{"formula": "cubic RbMgBO3", "sg": "#198", "case": "p-type carriers", "xc": "HSE06 + SOC", "remark": "The holes are so heavy that they may hop rather than move in bands, which the calculation assumes", "Seebeck coefficient at 300 K (doping 1e+18 per cm³) [μV/K]": 791, "Seebeck coefficient at 300 K (doping 1e+19 per cm³) [μV/K]": 593, "Seebeck coefficient at 300 K (doping 1e+20 per cm³) [μV/K]": 394, "Seebeck coefficient at 300 K (doping 1e+21 per cm³) [μV/K]": 191}
{"formula": "monoclinic SrTiGe2O7", "sg": "#5", "case": "p-type carriers", "xc": "r2SCAN + SOC", "Seebeck coefficient at 300 K (doping 1e+18 per cm³) [μV/K]": 666, "Seebeck coefficient at 300 K (doping 1e+19 per cm³) [μV/K]": 469, "Seebeck coefficient at 300 K (doping 1e+20 per cm³) [μV/K]": 276, "Seebeck coefficient at 300 K (doping 1e+21 per cm³) [μV/K]": 122}